Calculated properties

Pt4Zn11Al (P4/mmm)
functional: DFT (r2SCAN)
bulk modulus: 153 GPa

CuTe2 (P-3m1)
functional: r2SCAN+D4
mass per unit volume: 7.58 g/cm^3
decomposition energy ΔEd (compound minus competing phases): 46 meV per atom
electronic DOS g(EF): 0.50 per eV per atom

YAlSb (P4/nmm)
functional: DFT (r2SCAN)
bulk modulus: 58 GPa

Ni3Zn18Si19P40 (P1)
functional: DFT (r2SCAN)
mass per unit volume: 3.48 g/cm^3
decomposition energy ΔEd (compound minus competing phases): 44 meV per atom
cohesive energy per atom: 3.67 eV atom⁻¹

Hg2SO4 (P2/c)
functional: DD-RSH-CAM with spin-orbit coupling
theoretical smallest vertical gap relative to the band gap Eg, both from DD-RSH-CAM: 0.85 eV

HfNbBC (Cmcm)
functional: DFT (r2SCAN)
mean atomic volume: 12.1 Å³/atom

TlTaF8 (Cmmm)
functional: hybrid DFT (HSE06)
theoretical minimum vertical gap between the valence and conduction bands: 6.18 eV
theoretical SOC-corrected band gap: 5.89 eV

NaBaCuSe2 (Fddd)
functional: DFT (r2SCAN)
magnetic moment: 0.00 μB per atom

Ca4CdO5 (I4/m), face: (3 1 0)
functional: a search for surface states (r2SCAN)
theoretical part of the energy gap Eg taken up by surface states: 0.51 eV
theoretical extension of filled surface states into the gap from the valence band edge: 0.16 eV
theoretical in-gap extent of unoccupied surface states below the bulk CBM: 0.35 eV

SnGeSe2 (Pm)
functional: hybrid DFT (HSE06)
theoretical band gap: 0.63 eV

B20 PtAl(210) surface
functional: DFT (r2SCAN)
workfunction: 4.93 eV

NiThO3 (Pnma), neutral vacancy on the O sublattice, O-rich
functional: r2SCAN+U
formation energy E_f: 5.56 eV